Compound & Method & Remark & Result \\
\hline
Ga2AsSb(110) with an Ir2P overlayer & r2SCAN with HSE06 band edges & this method failed its lab check & electron Schottky barrier 0.25 eV; hole Schottky barrier 0.16 eV \\
GaAs1−xSbx (x = 0.3125)/Al0.0625Ga0.9375As0.1875Sb0.8125 heterostructure, (001) orientation, at the in-plane lattice constant of InP & HSE06 with spin–orbit coupling & - & conduction band lineup (Al0.0625Ga0.9375As0.1875Sb0.8125 measured from GaAs0.6875Sb0.3125) 0.381 eV; valence band lineup (GaAs0.6875Sb0.3125 measured from Al0.0625Ga0.9375As0.1875Sb0.8125) -0.315 eV; theoretical energy gap of GaAs0.6875Sb0.3125 0.628 eV; theoretical energy gap of Al0.0625Ga0.9375As0.1875Sb0.8125 0.694 eV \\
TiTc(100) [Pm-3m]/KPrTe2(10-14) [R-3m] interface & r2SCAN+rVV10 & this method failed a lab check: work of separation & ideal work of separation 1.66 J/m^2 \\
La(0001) [P63/mmc]/HfSiO4(101) [I41/amd] interface & r2SCAN+rVV10 & - & closest atomic contact across the interface 2.36 Å; interfacial dipole 1.07 eV \\
Ir(001) deposited on TiO2-ended SrTiO3(001) (cubic perovskite type) & r2SCAN+rVV10 with HSE06 band edges & - & electron Schottky barrier 0.79 eV \\
a-ZrO2/crystalline AuCu interface & r2SCAN with HSE06 band edges & a learned potential made the glass; doubtful & hole Schottky barrier 3.323 eV \\
MoSTe on GaS & r2SCAN+rVV10 & - & binding energy between the layers 14.83 meV Å⁻²; van der Waals gap 3.718 Å; interfacial dipole 0.00 eV \\
Si1−xGex (x = 0.625)/Si1−xGex (x = 0.25) heterostructure, (001) orientation, at the in-plane lattice constant of Si0.75Ge0.25 & HSE06 with spin–orbit coupling & - & conduction band lineup (Si0.75Ge0.25 measured from Si0.375Ge0.625) -0.182 eV; valence band lineup (Si0.375Ge0.625 measured from Si0.75Ge0.25) 0.388 eV; theoretical energy gap of Si0.375Ge0.625 0.814 eV; theoretical energy gap of Si0.75Ge0.25 1.020 eV \\
GeO2(10-10) [P3121]/WN(0001) [P-6m2] interface & r2SCAN+rVV10 & this method missed its lab check & out-of-plane static εr of the film 6.43 \\
La(111) deposited on YF3(111) (β-YF3 type) & r2SCAN+rVV10 & this method failed a lab check: a work of adhesion's change between two substrates & ideal work of separation 0.94 J/m^2; work of adhesion (capped at twice the metal surface energy) 0.94 J/m^2; equilibrium wetting angle θeq 84 ° \\
MgCu2 on AlN(10-10) & r2SCAN with HSE06 band edges & this method failed its lab check & electron Schottky barrier 3.20 eV; hole Schottky barrier 2.41 eV \\
AgMg(110) deposited on Al-ended LiAlO2(101) (γ-LiAlO2 type) & r2SCAN+rVV10 with HSE06 band edges & - & electron Schottky barrier 2.49 eV \\
NiAl(110) deposited on CeO2(111) (fluorite type) & r2SCAN+rVV10 & - & interlayer distance at the interface 1.39 Å \\
largely disordered PbTi on amorphous Al2O3 with 4.5 O/nm² between them & r2SCAN & a learned potential made the glass; this method failed its lab check & effective metal work function 4.015 eV \\
AlInN2(010) [Pmc21] [wurtzite (10-10)]/Cu2HgSiSe4(110) [Pmn21] interface & r2SCAN+rVV10 & - & ideal work of separation 0.90 J/m^2; closest atomic contact across the interface 1.94 Å; interfacial dipole -0.03 eV \\
interface between a-Ge0.8Hf0.2O2 and GaN & r2SCAN with hybrid band edges & a learned potential made the glass & valence band lineup (GaN measured from Ge0.8Hf0.2O2) 1.772 eV \\
P6/mmm SrPd5(11-21) on Pmc21 AlGaN2(010) [wurtzite (10-10)] & r2SCAN+rVV10 & - & closest atomic contact across the interface 2.08 Å; interfacial dipole -0.82 eV \\
B(10-11) [R-3m]/InAs(111)A [F-43m] junction & r2SCAN+rVV10 with HSE06 band edges & - & valence band lineup (B measured from InAs) 0.28 eV; conduction band lineup (B measured from InAs) 2.04 eV \\
RbO(011) [Immm]/TmN(100) [Fm-3m] interface & r2SCAN+rVV10 & - & ideal work of separation 0.26 J/m^2; closest atomic contact across the interface 3.47 Å; interfacial dipole -1.12 eV \\
V5Si3(110) [I4/mcm]/TbVO4(100) [I41/amd] interface & r2SCAN+rVV10 & - & closest atomic contact across the interface 1.90 Å; interfacial dipole -0.39 eV \\
Co2MnGe(110) [Fm-3m]/Si3Ge(112) [P-4m2] [diamond structure (110)] interface & r2SCAN+rVV10 & this method failed a lab check: work of separation & ideal work of separation 3.30 J/m^2 \\
AlGaN2(0001) with a ScAs overlayer & r2SCAN & - & specific interfacial energy 0.87 J/m^2 \\
V2AlC(0001) [P63/mmc]/Ga4GeO8(20-1) [C2/m] interface & r2SCAN+rVV10 & this method failed a lab check: work of separation & ideal work of separation 2.74 J/m^2 \\
CuTe(001) [Pmmn]/Sb2Se3(101) [Pnma] stack & r2SCAN+rVV10 with HSE06 band edges & this method failed a lab check: a barrier's change between two metals on one substrate & electron Schottky barrier 0.41 eV; hole Schottky barrier 0.93 eV \\
interface between a-Al0.9Pr0.1O1.5 and 4H-SiC & r2SCAN with hybrid band edges & a learned potential made the glass; 4f levels left out & valence band lineup (4H-SiC measured from Al0.9Pr0.1O1.5) 2.968 eV \\
a-HfSiO4/NiTl interface & r2SCAN & a learned potential made the glass & vacuum work function of the separated metal slab 3.544 eV; unrelaxed work of separation 0.264 J/m^2 \\
Pbca HfO2(010) on Fm-3m SrTe(100) & r2SCAN+rVV10 with HSE06 band edges & - & valence band lineup (HfO2 measured from SrTe) -3.21 eV; conduction band lineup (HfO2 measured from SrTe) 0.61 eV \\
PdSe2(001) [Pbca]/BaCu2O2(001) [I41/amd] junction & r2SCAN+rVV10 with HSE06 band edges & - & valence band lineup (PdSe2 measured from BaCu2O2) 0.61 eV \\
Sc5Si3 on Si(111), with segregated B & r2SCAN & - & specific interfacial energy 0.67 J/m^2 \\
3C-SiC(100) with a TaB overlayer & r2SCAN & - & specific interfacial energy 2.73 J/m^2 \\
interface between a-Zr0.9Ti0.1O2 and Ge7Sn & dielectric-dependent PBE0 & a learned potential made the glass; this method failed its lab check & theoretical energy gap of the insulator 5.526 eV \\
InBi(001) [P4/nmm]/ZnSe(100) [F-43m] interface & r2SCAN+rVV10 & - & closest atomic contact across the interface 2.87 Å; interfacial dipole -0.49 eV \\